Simulation summary

With RPBE, we obtain for diffusion of Sn along the coincidence interface between Cu(111) and N-terminated TiN(111) (matched at 4:3 surface cells, rotated by 30°, TiN strained by -2.4% and -2.4%) (remark: the same calculation in r2SCAN missed its lab check; an idealized interface) an energy change on segregation from the lowest-energy site in bulk Cu (negative if energetically favourable) of -0.16 eV. Calculations on Ti solute at the Σ = 27 (115)[11̄0] symmetrical tilt boundary in face-centred cubic Cu (1.0 solute atoms per nm²) with RPBE (remark: the same calculation in r2SCAN missed its lab check; may depend on the cell's size) yield a strongest-binding-site segregation energy, relative to the most stable site in bulk Cu (negative if bound) of -0.31 eV.